formula & case & method & remark & result \\
\hline
normal-density SiO$_2$ continuous random network generated by bond switching & one H2 molecule, transition state with closest guest–host pair H···O at 2.58 Å, in one cell's bottleneck centred 2.53 Å from the nearest atom of the glass without the guest & r2SCAN+rVV10 & the glass is a bond-switching model & net AIM charge on the molecule 0.01 e; intramolecular bond length 0.742 Å; largest shift in position of a host atom 0.08 Å; strain energy of the glass network 0.02 eV \\
OSG (SiCOH) with one methyl group per Si atom (modeled as Si$_{22}$C$_{22}$O$_{33}$H$_{66}$) & one HCl molecule, at rest in the lowest-energy site of one cell, centered 2.51 Å from the nearest atom of the pristine glass, shortest contact H–O 1.82 Å & r2SCAN+rVV10 & the glass is a bond-switching model & net AIM charge on the molecule -0.03 e; intramolecular bond length 1.303 Å; largest shift in position of a host atom 0.39 Å; strain energy of the glass network 0.04 eV \\
amorphous sp²-bonded BN & one Cl2 molecule, at one cell's lowest site, centred 2.63 Å from the nearest atom of the undisturbed glass, closest contact Cl to N 2.40 Å, at rest & r2SCAN+rVV10 & the glass is a bond-switching model; for the intact gas, which may also react with the glass & net AIM charge on the molecule -0.17 e; intramolecular bond length 2.048 Å; largest shift in position of a host atom 0.29 Å; strain energy of the glass network 0.35 eV \\
B- and P-doped silica glass with B:P:Si = 3:2:14 (simulated as Si$_{28}$B$_6$P$_4$O$_{75}$) & one NO molecule, transition state at the bottleneck of one simulation cell, in a ring of 5 Si, 1 B, 1 P and 7 O atoms, centered 1.95 Å from the nearest atom of the unperturbed glass, shortest contact N–O 2.36 Å & r2SCAN+rVV10 & the glass is a bond-switching model; the search can miss sites where the gas takes an electron or reacts & net AIM charge on the molecule -0.05 e; fraction of the free-molecule spin retained on the molecule 0.97; intramolecular bond length 1.170 Å; largest shift in position of a host atom 0.56 Å; strain energy of the glass network 0.32 eV \\
amorphous Si4O5N2 & one CO molecule, at one cell's lowest site, centred 2.69 Å from the nearest atom of the undisturbed glass, closest contact C to O 2.78 Å, at rest & r2SCAN+rVV10 & a learned potential made the glass; for the intact gas, which may also react with the glass & net AIM charge on the molecule -0.02 e; intramolecular bond length 1.141 Å; largest shift in position of a host atom 0.10 Å; strain energy of the glass network 0.03 eV \\
Ta$_2$O$_5$ (amorphous) & one H2 molecule, guest at the saddle point in one glass model's migration bottleneck, inside a ring with 5 Ta and 5 O members, centred 1.69 Å from the nearest atom before gas insertion, tightest contact H to O 1.92 Å & r2SCAN+rVV10 & a learned potential made the glass & net AIM charge on the molecule 0.01 e; intramolecular bond length 0.743 Å; largest shift in position of a host atom 0.46 Å; strain energy of the glass network 0.58 eV \\
low-k organosilicate glass (SiCOH) with a 2:3 CH3:Si ratio (Si$_{27}$C$_{18}$O$_{45}$H$_{54}$ supercell) & one CO molecule, at rest in the lowest-energy site of one cell, centered 2.99 Å from the nearest atom of the pristine glass, shortest contact C–H 2.83 Å & r2SCAN+rVV10 & the glass is a bond-switching model & net AIM charge on the molecule -0.01 e; intramolecular bond length 1.137 Å; largest shift in position of a host atom 0.23 Å; strain energy of the glass network 0.00 eV \\
amorphous silicon oxycarbide with 9% C and no H (modelled as Si42C10O64) & one H2 molecule, at one cell's bottleneck, in a ring of 6 Si, 1 C and 5 O atoms, centred 1.72 Å from the nearest atom of the undisturbed glass, closest contact H to O 2.18 Å, at the transition state & r2SCAN+rVV10 & the glass is a bond-switching model & net AIM charge on the molecule 0.01 e; intramolecular bond length 0.733 Å; largest shift in position of a host atom 0.55 Å; strain energy of the glass network 0.37 eV \\
FSG (SiOF) with 7 at.% F (modeled as Si$_{36}$F$_8$O$_{68}$) & one HF molecule, guest at the saddle point in one glass model's migration bottleneck, inside a ring with 7 Si and 7 O members, centred 2.06 Å from the nearest atom before gas insertion, tightest contact H to O 1.77 Å & r2SCAN+rVV10 & the glass is a bond-switching model & net AIM charge on the molecule -0.03 e; intramolecular bond length 0.945 Å; largest shift in position of a host atom 0.57 Å; strain energy of the glass network 0.26 eV \\
TiO$_2$ (amorphous) & one H2O molecule, at rest in the lowest-energy site of one cell, centered 2.32 Å from the nearest atom of the pristine glass, shortest contact H–O 1.95 Å & r2SCAN+rVV10 & a learned potential made the glass; for the intact gas, which may also react with the glass & net AIM charge on the molecule 0.05 e; internuclear distance of the longest bond in the molecule 0.982 Å; largest shift in position of a host atom 0.25 Å; strain energy of the glass network 0.63 eV \\
Al$_3$O$_3$N (amorphous) & one H2 molecule, transition state at the bottleneck of one cell, in a ring of 5 Al, 1 N and 4 O atoms, centered 1.59 Å from the nearest atom of the unperturbed glass, shortest contact H–O 1.40 Å & r2SCAN+rVV10 & a learned potential made the glass; for the intact gas, which may also react with the glass & net AIM charge on the molecule -0.12 e; intramolecular bond length 0.820 Å; largest shift in position of a host atom 0.45 Å; strain energy of the glass network 0.85 eV \\
amorphous SiBCN containing 8 atomic percent hydrogen (modeled as Si$_{28}$B$_{24}$N$_{54}$C$_8$H$_{10}$) & one H2O molecule, at rest in the lowest-energy site of one cell, centered 2.12 Å from the nearest atom of the pristine glass, shortest contact O–Si 1.86 Å & r2SCAN+rVV10 & the glass is a bond-switching model; for the intact gas, which may also react with the glass & net AIM charge on the molecule -0.09 e; internuclear distance of the longest bond in the molecule 1.009 Å; largest shift in position of a host atom 0.19 Å; strain energy of the glass network 0.56 eV \\
hydrogenated amorphous silicon, with 10% H (modelled as H12Si108) & one N2 molecule, at one cell's bottleneck, in a ring of 11 Si atoms, centred 1.91 Å from the nearest atom of the undisturbed glass, closest contact N to H 2.22 Å, at the transition state & r2SCAN+rVV10 & a learned potential made the glass; bonds of the glass change; for the intact gas, which may also react with the glass; the gas is partly an ion, which semilocal DFT favours & net AIM charge on the molecule -0.38 e; intramolecular bond length 1.138 Å; largest shift in position of a host atom 1.98 Å; strain energy of the glass network 2.11 eV \\
HfO$_2$ (amorphous) & one H2 molecule, transition state with closest guest–host pair H···O at 1.70 Å, in one cell's bottleneck centred 1.46 Å from the nearest atom of the glass without the guest & r2SCAN+rVV10 & a learned potential made the glass; bonds of the glass change; for the intact gas, which may also react with the glass; the gas reacts beyond the saddle; a lower path may be missing & net AIM charge on the molecule -0.02 e; intramolecular bond length 0.755 Å; largest shift in position of a host atom 0.66 Å; strain energy of the glass network 1.28 eV \\
HfAl$_2$O$_5$ (amorphous) & one H2O molecule, at rest in the lowest-energy site of one cell, centered 2.26 Å from the nearest atom of the pristine glass, shortest contact H–O 1.36 Å & r2SCAN+rVV10 & a learned potential made the glass; for the intact gas, which may also react with the glass & net AIM charge on the molecule -0.08 e; internuclear distance of the longest bond in the molecule 1.109 Å; largest shift in position of a host atom 0.32 Å; strain energy of the glass network 0.99 eV \\
Ga$_2$O$_3$ (amorphous) & one H2O molecule, at rest in the lowest-energy site of one cell, centered 1.92 Å from the nearest atom of the pristine glass, shortest contact H–O 1.38 Å & r2SCAN+rVV10 & a learned potential made the glass; for the intact gas, which may also react with the glass & net AIM charge on the molecule -0.02 e; internuclear distance of the longest bond in the molecule 1.064 Å; largest shift in position of a host atom 0.74 Å; strain energy of the glass network 1.08 eV \\